| compound | system | theory | remark | result |
|---|---|---|---|---|
| amorphous InGaZnO4 of low density (5.53 g/cm³) | O atom (bonded to 1 Ga and 3 Zn; 3.00 Å from the defect) at an O vacancy (charge 0; the missing O was bonded to 1 In, 1 Ga and 1 Zn; nearest metals Ga at 1.5 Å, Zn at 1.7 Å, In at 2.1 Å, Ga at 2.8 Å and Ga at 3.3 Å) | r2SCAN | such values missed their lab check; a learned potential made the glass | quadrupole coupling C_Q of ¹⁷O -2.16 MHz; field-gradient asymmetry η 0.36 |
| non-crystalline In-Ga oxide of metal composition In:Ga = 3:1 | O atom (bonded to 4 In at 2.12 to 2.25 Å), defect-free, melt-quenched sample 3 | HSE06 on r2SCAN geometries | such values missed their lab check; a learned potential made the glass; the sign means little, as η is near 1 | quadrupole coupling C_Q of ¹⁷O -1.53 MHz |